Simulation summary

r2SCAN run on bixbyite In2O3 in Ia-3, C on O's site, charge +2, C1 symmetry, local vibrational mode: the 2nd highest of 3, mainly a stretch of O-C finished: proportion of the vibrational mode's kinetic energy localised on the carbon of the defect = 0.61, fractional contribution to the kinetic energy of the mode from one oxygen atom located 1.30 Å from the defect carbon = 0.38, displacement angle θ relative to ⟨110⟩ (defect C) = 19 deg